First-principles data

[HSE12s] Ni2V2O7 (space group C2/c) (remark: not the ground state): largest spin moment on one atom = 1.772 μB
[PBEsol+U] V₂AgO₆ (space group #2), under 8 GPa pressure: largest spin moment on one atom = 0.001 μB
[HSE] KYCoCl₆ (space group #149): largest spin moment on one atom = 2.636 μB
[HSE] Cs2MoI3Br3 (space group P-3m1), +2% biaxial strain in the (0001) plane: largest spin moment on one atom = 1.807 μB
[HSE] SrCoPdO₆ (space group #162), ε_[0001] = +2%, uniaxial: largest spin moment on one atom = 1.033 μB
[HSE] AmCl₃ (americium trichloride) (space group #176): largest spin moment on one atom = 5.822 μB
[HSE03] Mo4ReS9Te (space group Cm), -1.6% biaxial strain in the (001) plane: largest spin moment on one atom = 0.546 μB
[GGA-PBE] Sr2Cr3Ge2 (space group Pmma): largest spin moment on one atom = 2.940 μB